Relaxed structures from a DFT study of Si substituting for Al at the coincidence interface of Al-terminated θ-CuAl2(001) with Ti(0001)

They can include metastable forms and reference structures, such as a clean host or a free molecule. Learned potentials proposed many of the starting structures, and made any amorphous part.

A periodic cell (Al59Cu30SiTi60), relaxed in r2SCAN with the first 33 atoms held:
150
Lattice="6.0007 6.0007 0 -12.0015 6.0007 0 -1.7239 -0.3663 21.6312" pbc="T T T"
Cu -4.832 5.656 0.276
Al -7.832 8.625 0.277
Al -4.163 10.399 0.41
Al -1.536 2.36 0.466
Ti 0.922 6.165 18.392
Ti -7.492 8.605 18.368
Ti -3.84 4.972 18.502
Ti -0.301 1.353 18.566
Ti -6.139 2.636 18.611
Ti 3.599 5.186 18.623
Ti -8.747 3.722 18.656
Ti -0.957 4.064 18.813
Ti -9.323 6.45 18.86
Ti -4.796 7.582 18.874
Ti 1.766 3.114 19.14
Ti -6.548 5.341 19.232
Ti -2.065 6.854 19.246
Ti -3.009 1.9 19.301
Ti -5.499 10.45 19.293
Cu -2.578 4.207 20.701
Cu 0.561 7.338 20.675
Cu -8.02 9.751 20.707
Al -4.906 3.702 20.839
Cu -11.01 6.674 20.825
Al 1.985 5.353 20.946
Al -6.831 7.6 20.859
Al -1.377 0.163 21.082
Al -0.518 2.738 21.098
Al -9.131 5.097 21.092
Al -7.426 2.849 21.201
Al -4.099 6.186 21.247
Cu -3.94 8.69 21.194
Al -0.828 5.589 21.53
Cu -3.816 7.763 1.3
Cu -6.865 10.82 1.328
Cu -0.973 4.775 1.394
Cu 2.098 7.65 1.395
Cu -10.014 7.74 1.399
Cu -6.719 4.478 1.471
Al -7.879 6.638 2.368
Al -5.967 8.64 2.444
Al -2.958 3.711 2.603
Al 3.052 3.772 2.618
Al -1.935 6.739 2.584
Al -2.825 9.681 2.585
Al 0.066 2.729 2.656
Al -10.812 5.642 2.693
Al -4.865 5.69 2.718
Al 1.101 5.664 2.654
Al 4.143 6.718 2.668
Al 0.066 8.546 2.683
Cu -3.961 7.753 3.748
Cu -6.918 4.715 3.822
Cu -0.944 4.723 3.786
Cu -9.89 7.694 3.786
Cu 2.106 7.684 3.804
Cu -6.873 10.669 3.77
Al -3.02 5.675 4.933
Al -1.869 8.62 4.944
Al 0.025 0.745 4.989
Al -1.865 2.657 4.978
Al -4.863 3.734 4.991
Al 1.122 3.773 5.003
Al 3.068 5.624 5.011
Al -8.939 5.683 4.983
Al -6.007 6.788 4.986
Al 0.041 6.753 4.987
Al -7.88 8.676 5.001
Al -4.891 9.739 4.987
Cu -3.907 1.664 6.189
Cu -6.898 4.692 6.202
Cu -0.978 4.729 6.166
Cu -9.945 7.709 6.19
Cu -3.972 7.705 6.173
Cu -6.883 10.688 6.234
Al -2.966 9.744 7.122
Al -1.932 6.794 7.235
Al -0.05 2.681 7.309
Al -3.066 3.758 7.318
Al 1.142 5.564 7.298
Al -10.892 5.686 7.344
Al -7.863 6.79 7.347
Al -1.829 0.693 7.388
Al -5.932 2.636 7.355
Al 3.101 3.705 7.372
Al -4.98 5.738 7.369
Al -5.938 8.718 7.558
Cu -3.795 1.582 8.579
Cu -1.117 4.845 8.578
Cu -10.051 7.725 8.643
Cu -7.025 4.623 8.671
Cu -3.902 7.755 8.69
Cu -6.831 10.753 8.802
Al -3.461 5.508 9.621
Al -1.476 8.025 9.614
Al 2.95 5.309 9.714
Al -3.385 9.89 9.687
Al -2.149 2.954 9.83
Al 0.557 3.538 9.794
Al 0.52 6.33 9.813
Al -5.928 6.778 9.813
Al -8.022 8.753 9.791
Al -5.069 3.226 9.918
Si -11.049 5.877 9.944
Al -8.528 6.235 9.981
Ti -5.712 9.389 11.117
Ti -1.505 5.457 11.422
Ti -3.495 1.334 11.511
Ti -7.06 4.412 11.486
Ti -10.3 7.891 11.546
Ti -0.9 0.091 11.625
Ti -3.19 8.11 11.652
Ti -3.599 3.92 12.046
Ti 1.248 4.879 11.975
Ti -9.708 4.989 12.119
Ti -7.326 7.361 12.058
Ti -0.14 7.581 12.136
Ti -1.004 2.697 12.283
Ti -4.841 6.074 12.328
Ti -8.278 9.817 12.348
Ti -5.789 10.63 13.912
Ti -5.644 3.413 14.012
Ti -2.151 7.006 13.998
Ti -4.638 8.179 14
Ti 1.577 3.389 14.12
Ti -0.932 4.588 14.072
Ti 3.829 5.834 14.074
Ti -9.299 6.923 14.058
Ti -3.198 2.265 14.169
Ti -8.393 3.597 14.242
Ti -6.86 5.752 14.157
Ti 0.062 1.244 14.449
Ti 1.172 6.108 14.389
Ti -7.199 8.403 14.646
Ti -3.569 4.888 14.665
Ti -0.297 7.569 16.03
Ti -9.868 5.092 16.162
Ti -8.674 9.97 16.174
Ti -1.436 2.762 16.304
Ti -5.079 6.389 16.319
Ti -3.025 0.632 16.549
Ti -6.667 4.171 16.563
Ti 0.734 4.248 16.626
Ti -12.504 5.439 16.639
Ti -10.188 7.739 16.628
Ti -5.38 9.03 16.619
Ti -4.157 3.028 16.694
Ti -1.741 5.433 16.652
Ti -7.714 6.577 16.671
Ti -2.913 7.898 16.683

A periodic cell (Al59Cu30SiTi60), relaxed in r2SCAN with the first 33 atoms held:
150
Lattice="6.0007 6.0007 0 -12.0015 6.0007 0 -1.7239 -0.3663 21.6312" pbc="T T T"
Cu -4.832 5.656 0.276
Al -7.832 8.625 0.277
Al -4.163 10.399 0.41
Al -1.536 2.36 0.466
Ti 0.922 6.165 18.392
Ti -7.492 8.605 18.368
Ti -3.84 4.972 18.502
Ti -0.301 1.353 18.566
Ti -6.139 2.636 18.611
Ti 3.599 5.186 18.623
Ti -8.747 3.722 18.656
Ti -0.957 4.064 18.813
Ti -9.323 6.45 18.86
Ti -4.796 7.582 18.874
Ti 1.766 3.114 19.14
Ti -6.548 5.341 19.232
Ti -2.065 6.854 19.246
Ti -3.009 1.9 19.301
Ti -5.499 10.45 19.293
Cu -2.578 4.207 20.701
Cu 0.561 7.338 20.675
Cu -8.02 9.751 20.707
Al -4.906 3.702 20.839
Cu -11.01 6.674 20.825
Al 1.985 5.353 20.946
Al -6.831 7.6 20.859
Al -1.377 0.163 21.082
Al -0.518 2.738 21.098
Al -9.131 5.097 21.092
Al -7.426 2.849 21.201
Al -4.099 6.186 21.247
Cu -3.94 8.69 21.194
Al -0.828 5.589 21.53
Cu -3.813 7.788 1.322
Cu -6.859 10.82 1.316
Cu -0.988 4.802 1.389
Cu 2.08 7.699 1.383
Cu -10.004 7.757 1.392
Cu -6.724 4.503 1.492
Al -7.876 6.66 2.384
Al -5.954 8.652 2.468
Al 0.068 2.736 2.634
Al -2.988 3.77 2.582
Al 3.056 3.786 2.591
Al 1.1 5.697 2.641
Al 4.146 6.732 2.632
Al -1.933 6.775 2.6
Al -2.822 9.713 2.621
Al -10.812 5.673 2.672
Al -4.873 5.763 2.729
Al 0.061 8.581 2.705
Cu -6.857 10.683 3.742
Cu -0.942 4.745 3.766
Cu -9.875 7.706 3.778
Cu 2.119 7.72 3.779
Cu -3.927 7.797 3.806
Cu -6.907 4.748 3.856
Al -1.835 2.671 4.932
Al 3.063 5.632 4.931
Al 0.056 0.745 4.969
Al -4.843 3.777 4.986
Al 1.143 3.787 4.951
Al -8.928 5.693 5.015
Al -2.994 5.731 4.97
Al -5.964 6.827 5.018
Al 0.035 6.805 4.97
Al -7.858 8.68 4.959
Al -4.848 9.782 5.023
Al -1.874 8.697 5.058
Cu -0.938 4.761 6.124
Cu -3.878 1.706 6.155
Cu -6.885 4.727 6.248
Cu -9.919 7.727 6.185
Cu -6.878 10.693 6.178
Cu -3.896 7.788 6.271
Al -1.826 0.705 7.212
Al 1.2 5.584 7.247
Al 0.002 2.711 7.25
Al -3.011 3.822 7.25
Al -4.893 5.804 7.301
Al -1.866 6.824 7.347
Al -5.849 2.65 7.37
Al 3.137 3.694 7.359
Al -10.841 5.664 7.389
Al -7.849 6.803 7.372
Al -5.897 8.709 7.486
Al -2.839 9.73 7.541
Cu -3.732 1.591 8.545
Cu -1.004 4.836 8.491
Cu -10.016 7.724 8.619
Cu -6.711 4.665 8.694
Cu -6.856 10.735 8.713
Cu -3.831 7.695 8.895
Al -0.495 1.16 9.494
Al -1.445 8.317 9.611
Al 2.951 5.252 9.66
Al -8.759 5.788 9.75
Al 0.497 6.359 9.743
Al -4.691 10.019 9.7
Al -2.295 3.234 9.812
Al 0.647 3.577 9.754
Al -4.073 5.276 9.755
Al -6.1 6.895 9.82
Al -8.051 8.703 9.825
Si -4.962 2.874 10.1
Ti -1.742 5.669 11.185
Ti -6.741 4.445 11.395
Ti -10.409 7.656 11.439
Ti -3.31 1.179 11.463
Ti -3.14 8.36 11.64
Ti -6.72 11.612 11.596
Ti -5.969 8.927 11.846
Ti 1.065 4.93 11.963
Ti -7.839 7.03 11.966
Ti -0.97 2.515 12.056
Ti -3.667 3.918 12.066
Ti -0.067 7.595 12.079
Ti -9.747 4.961 12.18
Ti -4.733 6.288 12.339
Ti -8.534 9.67 12.365
Ti -1.018 4.566 13.917
Ti -2.118 7.013 13.895
Ti -5.648 3.435 14.018
Ti 3.785 5.75 13.987
Ti -3.2 2.251 14.11
Ti 1.426 3.319 14.094
Ti -6.799 5.834 14.129
Ti -9.404 6.882 14.126
Ti -5.733 10.607 14.075
Ti -8.312 3.694 14.204
Ti -4.492 8.199 14.165
Ti -0.067 1.201 14.416
Ti 1.167 6.05 14.419
Ti -7.188 8.412 14.518
Ti -3.584 4.893 14.698
Ti -0.305 7.578 16.023
Ti -8.705 9.947 16.11
Ti -9.851 5.052 16.238
Ti -1.464 2.772 16.301
Ti -5.088 6.372 16.356
Ti -3.028 0.616 16.508
Ti -6.667 4.185 16.562
Ti 0.713 4.228 16.616
Ti -1.735 5.438 16.625
Ti -7.726 6.614 16.635
Ti -10.24 7.722 16.632
Ti -4.161 3.009 16.698
Ti -12.521 5.433 16.659
Ti -2.91 7.903 16.688
Ti -5.413 9.012 16.658

A periodic cell (Al59Cu30SiTi60), relaxed in r2SCAN with the first 33 atoms held:
150
Lattice="6.0007 6.0007 0 -12.0015 6.0007 0 -1.7239 -0.3663 21.6312" pbc="T T T"
Cu -4.832 5.656 0.276
Al -7.832 8.625 0.277
Al -4.163 10.399 0.41
Al -1.536 2.36 0.466
Ti 0.922 6.165 18.392
Ti -7.492 8.605 18.368
Ti -3.84 4.972 18.502
Ti -0.301 1.353 18.566
Ti -6.139 2.636 18.611
Ti 3.599 5.186 18.623
Ti -8.747 3.722 18.656
Ti -0.957 4.064 18.813
Ti -9.323 6.45 18.86
Ti -4.796 7.582 18.874
Ti 1.766 3.114 19.14
Ti -6.548 5.341 19.232
Ti -2.065 6.854 19.246
Ti -3.009 1.9 19.301
Ti -5.499 10.45 19.293
Cu -2.578 4.207 20.701
Cu 0.561 7.338 20.675
Cu -8.02 9.751 20.707
Al -4.906 3.702 20.839
Cu -11.01 6.674 20.825
Al 1.985 5.353 20.946
Al -6.831 7.6 20.859
Al -1.377 0.163 21.082
Al -0.518 2.738 21.098
Al -9.131 5.097 21.092
Al -7.426 2.849 21.201
Al -4.099 6.186 21.247
Cu -3.94 8.69 21.194
Al -0.828 5.589 21.53
Cu -3.851 7.824 1.318
Cu -6.92 10.867 1.292
Cu -1.081 4.854 1.38
Cu -10.058 7.787 1.38
Cu 1.971 7.811 1.367
Cu -6.759 4.531 1.493
Al -7.944 6.705 2.369
Al -6.019 8.714 2.448
Al 2.946 3.862 2.532
Al -0.005 2.806 2.627
Al -3.078 3.846 2.565
Al -10.879 5.717 2.646
Al 0.998 5.776 2.638
Al -2.018 6.808 2.62
Al 4.037 6.784 2.603
Al -2.886 9.761 2.629
Al -4.964 5.837 2.74
Al -0.04 8.617 2.727
Cu -6.968 10.754 3.705
Cu -3.962 1.798 3.765
Cu -6.997 4.816 3.848
Cu -1.037 4.795 3.773
Cu -9.967 7.789 3.755
Cu -4.025 7.866 3.799
Al -0.068 0.848 4.891
Al 2.941 5.713 4.91
Al -7.971 8.766 4.939
Al -1.951 2.762 4.95
Al -4.949 3.854 4.997
Al 1.032 3.876 4.962
Al -9.027 5.784 4.989
Al -3.094 5.815 5.001
Al -6.07 6.9 5.041
Al -0.049 6.855 4.974
Al -1.952 8.742 5.042
Al -4.982 9.85 4.985
Cu -4 1.792 6.144
Cu -7.023 10.781 6.138
Cu -6.996 4.809 6.232
Cu -1.062 4.841 6.152
Cu -10.035 7.841 6.159
Cu -4.038 7.872 6.248
Al -1.96 0.818 7.175
Al -11.022 5.809 7.155
Al -0.104 2.803 7.282
Al -3.146 3.903 7.27
Al 1.05 5.702 7.28
Al -7.949 6.899 7.337
Al -3.052 9.898 7.316
Al -5.994 2.743 7.373
Al 3.016 3.761 7.357
Al -5.006 5.855 7.383
Al -2 6.959 7.372
Al -6.036 8.816 7.539
Cu -3.892 1.72 8.548
Cu -1.148 4.987 8.542
Cu -10.11 7.749 8.641
Cu -6.989 4.708 8.689
Cu -6.982 10.861 8.658
Cu -3.985 7.954 8.79
Al -0.765 1.312 9.531
Al 2.798 5.409 9.553
Al -3.393 5.758 9.701
Al -2.397 3.328 9.813
Al 0.532 3.701 9.78
Al -10.924 5.455 9.784
Al 0.276 6.567 9.799
Al -5.991 6.796 9.772
Al -8.034 8.926 9.898
Si -2.942 9.786 9.883
Al -5.23 3.247 9.983
Al -8.542 6.294 9.959
Ti -5.406 9.096 11.2
Ti -3.424 1.371 11.366
Ti -6.964 4.589 11.545
Ti -1.411 5.353 11.521
Ti -10.375 7.816 11.48
Ti -6.967 11.62 11.544
Ti -2.623 8.044 11.637
Ti 1.41 4.953 11.924
Ti -1.028 2.488 12.115
Ti -3.634 3.961 12.086
Ti -9.652 4.967 12.116
Ti -7.311 7.342 12.061
Ti -4.743 6.25 12.261
Ti 0.031 7.466 12.299
Ti -8.348 9.58 12.546
Ti -4.52 8.191 13.942
Ti -5.739 10.568 13.928
Ti -5.633 3.403 14.026
Ti 3.837 5.762 14.03
Ti -9.265 6.896 14.048
Ti -3.203 2.213 14.111
Ti 1.501 3.293 14.118
Ti -0.944 4.462 14.081
Ti -2.078 6.931 14.056
Ti -8.319 3.58 14.225
Ti -6.775 5.742 14.178
Ti 0.046 1.161 14.407
Ti 1.185 5.993 14.443
Ti -3.563 4.864 14.69
Ti -7.113 8.341 14.679
Ti -0.249 7.543 16.049
Ti -9.835 5.064 16.144
Ti -8.669 9.935 16.135
Ti -1.429 2.71 16.296
Ti -5.036 6.39 16.331
Ti -3.01 0.592 16.52
Ti -6.63 4.161 16.569
Ti 0.736 4.19 16.639
Ti -12.49 5.408 16.647
Ti -10.18 7.697 16.62
Ti -5.345 9.019 16.622
Ti -4.124 2.999 16.707
Ti -1.725 5.406 16.654
Ti -7.692 6.554 16.687
Ti -2.867 7.894 16.691

A periodic cell (Al59Cu30SiTi60), relaxed in r2SCAN with the first 33 atoms held:
150
Lattice="6.0007 6.0007 0 -12.0015 6.0007 0 -1.7239 -0.3663 21.6312" pbc="T T T"
Cu -4.832 5.656 0.276
Al -7.832 8.625 0.277
Al -4.163 10.399 0.41
Al -1.536 2.36 0.466
Ti 0.922 6.165 18.392
Ti -7.492 8.605 18.368
Ti -3.84 4.972 18.502
Ti -0.301 1.353 18.566
Ti -6.139 2.636 18.611
Ti 3.599 5.186 18.623
Ti -8.747 3.722 18.656
Ti -0.957 4.064 18.813
Ti -9.323 6.45 18.86
Ti -4.796 7.582 18.874
Ti 1.766 3.114 19.14
Ti -6.548 5.341 19.232
Ti -2.065 6.854 19.246
Ti -3.009 1.9 19.301
Ti -5.499 10.45 19.293
Cu -2.578 4.207 20.701
Cu 0.561 7.338 20.675
Cu -8.02 9.751 20.707
Al -4.906 3.702 20.839
Cu -11.01 6.674 20.825
Al 1.985 5.353 20.946
Al -6.831 7.6 20.859
Al -1.377 0.163 21.082
Al -0.518 2.738 21.098
Al -9.131 5.097 21.092
Al -7.426 2.849 21.201
Al -4.099 6.186 21.247
Cu -3.94 8.69 21.194
Al -0.828 5.589 21.53
Cu -3.77 7.741 1.344
Cu -6.811 10.768 1.327
Cu -0.882 4.733 1.406
Cu 2.171 7.607 1.39
Cu -9.957 7.719 1.392
Cu -6.699 4.471 1.489
Al -7.803 6.616 2.395
Al -5.889 8.584 2.486
Al 0.131 2.67 2.641
Al -2.896 3.709 2.609
Al 3.14 3.718 2.627
Al 1.183 5.631 2.646
Al -1.854 6.714 2.611
Al 4.231 6.67 2.637
Al -2.776 9.66 2.632
Al -10.762 5.624 2.68
Al -4.785 5.683 2.732
Al 0.141 8.538 2.689
Cu -0.852 4.685 3.792
Cu -9.79 7.628 3.773
Cu -3.831 7.705 3.841
Cu 2.197 7.652 3.776
Cu -6.774 10.609 3.761
Cu -6.816 4.671 3.861
Al -1.74 2.606 4.93
Al 1.248 3.709 4.941
Al 3.162 5.557 4.934
Al 0.141 0.664 4.974
Al -4.739 3.703 5.001
Al -8.837 5.591 5.005
Al -2.862 5.657 5.045
Al 0.125 6.725 4.99
Al -7.748 8.58 4.951
Al -4.768 9.669 5.045
Al -5.835 6.722 5.068
Al -1.779 8.602 5.084
Cu -3.769 1.62 6.135
Cu -0.798 4.668 6.167
Cu -9.805 7.628 6.159
Cu -6.788 10.601 6.203
Cu -6.769 4.648 6.255
Cu -3.782 7.665 6.334
Al -1.736 0.626 7.222
Al 0.143 2.608 7.216
Al -5.817 2.515 7.333
Al -2.83 3.674 7.278
Al -10.719 5.535 7.349
Al 1.311 5.515 7.262
Al -4.718 5.637 7.36
Al -7.725 6.714 7.365
Al -8.783 9.622 7.356
Al -5.786 8.617 7.514
Al -2.746 9.635 7.494
Al -1.816 6.607 7.573
Cu -3.678 1.55 8.524
Cu -0.76 4.6 8.601
Cu -9.871 7.543 8.564
Cu -6.595 4.596 8.697
Cu -6.73 10.67 8.733
Cu -3.768 7.533 9.049
Al -0.352 1.177 9.43
Al 1.192 3.514 9.636
Al 3.127 5.425 9.631
Al 0.444 6.433 9.659
Al -1.503 8.459 9.661
Al -4.566 9.964 9.693
Al -8.636 5.724 9.769
Al -6.132 6.961 9.813
Al -8.076 8.736 9.8
Al -2.299 3.214 9.858
Al -4.964 2.93 10.036
Si -4.324 5.284 9.98
Ti -1.997 5.944 10.831
Ti -6.711 4.555 11.446
Ti -10.424 7.487 11.431
Ti -3.429 1.154 11.566
Ti -6.765 11.712 11.593
Ti 0.528 4.894 11.845
Ti -3.141 8.517 11.776
Ti -6.046 9.086 11.799
Ti -7.807 7.125 11.967
Ti -0.971 2.445 12.078
Ti -3.522 4.01 12.132
Ti -0.169 7.575 12.082
Ti -9.646 4.97 12.197
Ti -8.773 9.823 12.174
Ti -4.776 6.395 12.296
Ti -2.216 6.977 13.843
Ti -5.703 3.441 13.979
Ti -1.134 4.533 13.979
Ti 3.757 5.751 13.966
Ti -3.244 2.284 14.127
Ti 1.36 3.364 14.056
Ti -6.834 5.879 14.135
Ti -9.442 6.923 14.111
Ti -5.717 10.677 14.057
Ti -4.585 8.237 14.17
Ti -8.366 3.691 14.325
Ti 1.117 6.071 14.297
Ti -7.282 8.522 14.438
Ti -0.108 1.246 14.471
Ti -3.697 4.924 14.751
Ti -0.355 7.583 15.989
Ti -8.77 9.963 16.127
Ti -9.893 5.1 16.282
Ti -1.523 2.767 16.363
Ti -5.137 6.391 16.402
Ti -3.088 0.614 16.488
Ti -6.699 4.204 16.558
Ti 0.659 4.254 16.587
Ti -12.572 5.447 16.632
Ti -1.774 5.444 16.637
Ti -7.765 6.665 16.606
Ti -10.277 7.753 16.629
Ti -5.456 9.033 16.638
Ti -4.209 3.014 16.698
Ti -2.947 7.894 16.684

A periodic cell (Al59Cu30SiTi60), relaxed in r2SCAN with the first 33 atoms held:
150
Lattice="6.0007 6.0007 0 -12.0015 6.0007 0 -1.7239 -0.3663 21.6312" pbc="T T T"
Cu -4.832 5.656 0.276
Al -7.832 8.625 0.277
Al -4.163 10.399 0.41
Al -1.536 2.36 0.466
Ti 0.922 6.165 18.392
Ti -7.492 8.605 18.368
Ti -3.84 4.972 18.502
Ti -0.301 1.353 18.566
Ti -6.139 2.636 18.611
Ti 3.599 5.186 18.623
Ti -8.747 3.722 18.656
Ti -0.957 4.064 18.813
Ti -9.323 6.45 18.86
Ti -4.796 7.582 18.874
Ti 1.766 3.114 19.14
Ti -6.548 5.341 19.232
Ti -2.065 6.854 19.246
Ti -3.009 1.9 19.301
Ti -5.499 10.45 19.293
Cu -2.578 4.207 20.701
Cu 0.561 7.338 20.675
Cu -8.02 9.751 20.707
Al -4.906 3.702 20.839
Cu -11.01 6.674 20.825
Al 1.985 5.353 20.946
Al -6.831 7.6 20.859
Al -1.377 0.163 21.082
Al -0.518 2.738 21.098
Al -9.131 5.097 21.092
Al -7.426 2.849 21.201
Al -4.099 6.186 21.247
Cu -3.94 8.69 21.194
Al -0.828 5.589 21.53
Cu -3.809 7.779 1.313
Cu -6.863 10.819 1.317
Cu -0.974 4.789 1.395
Cu 2.106 7.663 1.395
Cu -10.006 7.751 1.399
Cu -6.713 4.489 1.479
Al -7.877 6.647 2.383
Al -5.959 8.646 2.456
Al 0.073 2.74 2.645
Al -2.964 3.743 2.595
Al 3.054 3.772 2.607
Al -1.924 6.767 2.596
Al -2.815 9.704 2.599
Al -10.815 5.66 2.677
Al -4.857 5.733 2.725
Al 1.103 5.684 2.651
Al 4.162 6.726 2.657
Al 0.074 8.563 2.699
Cu -6.896 4.734 3.831
Cu -0.934 4.738 3.783
Cu -9.886 7.696 3.79
Cu 2.128 7.704 3.798
Cu -3.939 7.788 3.781
Cu -6.867 10.667 3.751
Al 0.046 0.722 4.979
Al -1.826 2.67 4.96
Al -4.831 3.765 4.985
Al 1.138 3.775 4.984
Al 3.063 5.607 4.951
Al -8.915 5.681 4.997
Al -2.997 5.721 4.953
Al -5.979 6.813 5.009
Al 0.044 6.799 4.981
Al -7.878 8.665 4.989
Al -1.88 8.688 5.025
Al -4.861 9.775 4.992
Cu -3.863 1.694 6.178
Cu -6.859 4.702 6.212
Cu -0.94 4.762 6.153
Cu -9.953 7.695 6.201
Cu -3.945 7.781 6.222
Cu -6.872 10.66 6.21
Al -1.817 0.668 7.22
Al -5.865 2.624 7.344
Al -0.016 2.731 7.303
Al -3.02 3.84 7.276
Al -10.818 5.577 7.326
Al 1.205 5.599 7.286
Al -1.929 6.846 7.273
Al 3.098 3.679 7.369
Al -4.912 5.798 7.352
Al -7.884 6.734 7.36
Al -2.841 9.738 7.444
Al -5.949 8.668 7.532
Cu -1.008 4.961 8.538
Cu -3.657 1.645 8.57
Cu -10.112 7.642 8.642
Cu -6.774 4.61 8.667
Cu -3.904 7.878 8.785
Cu -6.857 10.661 8.768
Al -0.694 1.276 9.573
Al -1.48 8.271 9.581
Al 2.99 5.265 9.713
Al -3.491 5.676 9.68
Al -8.082 8.552 9.729
Al -2.268 3.368 9.847
Al 0.645 3.656 9.83
Al -8.624 5.738 9.808
Al 0.57 6.462 9.776
Al -5.988 6.758 9.791
Al -4.989 3.257 9.934
Si -11.02 5.363 10.02
Ti -5.814 9.15 11.282
Ti -3.314 1.369 11.382
Ti -1.467 5.588 11.398
Ti -10.381 7.621 11.384
Ti -6.942 4.392 11.571
Ti -3.174 8.193 11.585
Ti -12.834 5.856 11.774
Ti 1.298 5.032 12.01
Ti -7.584 7.134 11.983
Ti -0.92 2.65 12.138
Ti -3.569 4.006 12.095
Ti -0.045 7.652 12.121
Ti -9.688 4.893 12.17
Ti -4.872 6.206 12.332
Ti -8.398 9.646 12.291
Ti -2.133 7.025 13.943
Ti -0.97 4.578 14.027
Ti -9.406 6.886 14.031
Ti -4.59 8.199 14.017
Ti -5.77 10.591 14.016
Ti -3.163 2.242 14.091
Ti -5.614 3.427 14.052
Ti 1.48 3.358 14.077
Ti 3.753 5.712 14.058
Ti -6.853 5.763 14.193
Ti -8.352 3.615 14.29
Ti 1.125 6.114 14.447
Ti -0.059 1.216 14.473
Ti -7.22 8.371 14.526
Ti -3.579 4.915 14.694
Ti -0.319 7.578 16.05
Ti -9.868 5.076 16.207
Ti -8.69 9.932 16.152
Ti -1.462 2.769 16.327
Ti -5.093 6.384 16.34
Ti -3.03 0.617 16.521
Ti -6.665 4.185 16.588
Ti 0.722 4.232 16.616
Ti -10.229 7.724 16.606
Ti -5.413 9.013 16.603
Ti -4.159 3.019 16.687
Ti -12.521 5.421 16.659
Ti -1.741 5.436 16.65
Ti -7.734 6.602 16.654
Ti -2.925 7.893 16.679

A periodic cell (Al59Cu30SiTi60), relaxed in r2SCAN with the first 33 atoms held:
150
Lattice="6.0007 6.0007 0 -12.0015 6.0007 0 -1.7239 -0.3663 21.6312" pbc="T T T"
Cu -4.832 5.656 0.276
Al -7.832 8.625 0.277
Al -4.163 10.399 0.41
Al -1.536 2.36 0.466
Ti 0.922 6.165 18.392
Ti -7.492 8.605 18.368
Ti -3.84 4.972 18.502
Ti -0.301 1.353 18.566
Ti -6.139 2.636 18.611
Ti 3.599 5.186 18.623
Ti -8.747 3.722 18.656
Ti -0.957 4.064 18.813
Ti -9.323 6.45 18.86
Ti -4.796 7.582 18.874
Ti 1.766 3.114 19.14
Ti -6.548 5.341 19.232
Ti -2.065 6.854 19.246
Ti -3.009 1.9 19.301
Ti -5.499 10.45 19.293
Cu -2.578 4.207 20.701
Cu 0.561 7.338 20.675
Cu -8.02 9.751 20.707
Al -4.906 3.702 20.839
Cu -11.01 6.674 20.825
Al 1.985 5.353 20.946
Al -6.831 7.6 20.859
Al -1.377 0.163 21.082
Al -0.518 2.738 21.098
Al -9.131 5.097 21.092
Al -7.426 2.849 21.201
Al -4.099 6.186 21.247
Cu -3.94 8.69 21.194
Al -0.828 5.589 21.53
Cu -3.81 7.852 1.297
Cu -6.854 10.904 1.292
Cu -0.98 4.863 1.385
Cu -9.995 7.832 1.41
Cu 2.013 7.854 1.379
Cu -6.701 4.568 1.501
Al -7.879 6.728 2.383
Al -5.963 8.749 2.446
Al -1.901 0.815 2.62
Al -2.992 3.884 2.572
Al 3.046 3.898 2.561
Al -10.789 5.763 2.649
Al 1.097 5.807 2.643
Al -1.935 6.847 2.565
Al -2.801 9.811 2.601
Al 0.053 2.812 2.651
Al -4.89 5.87 2.727
Al 0.028 8.677 2.765
Cu -3.93 7.915 3.749
Cu -6.864 10.808 3.699
Cu -3.885 1.852 3.788
Cu -0.935 4.845 3.769
Cu -9.869 7.826 3.8
Cu -6.905 4.879 3.879
Al -3.002 5.842 4.922
Al 3.042 5.77 4.932
Al -7.86 8.822 4.946
Al -4.834 9.951 4.938
Al 0.069 0.889 4.955
Al -1.842 2.804 4.954
Al -4.868 3.918 5.034
Al 1.136 3.913 4.974
Al 0.041 6.917 4.963
Al -5.979 6.955 5.017
Al -1.841 8.847 5.009
Al -8.88 5.875 5.082
Cu -0.939 4.9 6.149
Cu -6.898 10.861 6.104
Cu -3.911 1.864 6.17
Cu -9.9 7.884 6.223
Cu -3.914 7.937 6.154
Cu -6.879 4.891 6.336
Al -1.842 7.028 7.147
Al -1.818 0.905 7.195
Al -2.981 10.04 7.249
Al 0.027 2.877 7.317
Al 3.126 3.816 7.333
Al -3.001 3.97 7.274
Al 1.199 5.757 7.254
Al -4.876 5.929 7.322
Al -5.973 8.837 7.315
Al -10.934 5.912 7.386
Al -5.859 2.878 7.486
Al -7.939 6.845 7.729
Cu -6.888 10.884 8.547
Cu -3.732 1.785 8.556
Cu -1.034 5.108 8.552
Cu -3.772 8.083 8.591
Cu -9.998 7.871 8.737
Cu -6.73 4.881 8.98
Al -0.417 1.142 9.575
Al 3.032 5.434 9.553
Al -3.444 5.702 9.608
Al -5.82 7.184 9.654
Al -1.43 7.867 9.665
Al -2.169 3.267 9.779
Al 0.584 3.694 9.822
Al 0.706 6.404 9.844
Si -8.839 4.1 9.855
Al -8.009 8.948 9.92
Al -5.258 9.859 9.954
Al -5.019 3.253 10.124
Ti -8.065 6.419 11.002
Ti -1.358 5.508 11.342
Ti -3.22 1.302 11.422
Ti -3.459 7.942 11.402
Ti -10.373 7.753 11.465
Ti -6.924 11.432 11.595
Ti -7.227 3.845 11.756
Ti 1.53 4.892 11.959
Ti -5.162 5.849 11.954
Ti -0.875 2.444 12.073
Ti -3.359 3.934 12.145
Ti -6.238 8.385 12.068
Ti -9.876 4.654 12.186
Ti 0.115 7.495 12.219
Ti -8.45 9.296 12.593
Ti -6.974 5.781 13.882
Ti -9.438 6.804 13.94
Ti -2.076 6.966 13.88
Ti -1.015 4.487 13.992
Ti 3.725 5.616 14.007
Ti -3.148 2.21 14.121
Ti 1.403 3.237 14.125
Ti -5.628 3.426 14.054
Ti -4.572 7.962 14.111
Ti -5.824 10.432 14.084
Ti -8.403 3.541 14.343
Ti -0.092 1.068 14.447
Ti 1.133 6.023 14.442
Ti -3.638 4.928 14.668
Ti -7.21 8.287 14.76
Ti -0.311 7.544 16.044
Ti -9.911 5.043 16.185
Ti -8.729 9.907 16.18
Ti -1.456 2.713 16.335
Ti -5.16 6.307 16.401
Ti -3.044 0.589 16.501
Ti -6.681 4.135 16.538
Ti 0.7 4.195 16.628
Ti -1.763 5.388 16.61
Ti -7.769 6.509 16.644
Ti -10.244 7.674 16.596
Ti -4.157 3.011 16.684
Ti -12.54 5.372 16.68
Ti -2.933 7.834 16.671
Ti -5.384 8.978 16.675
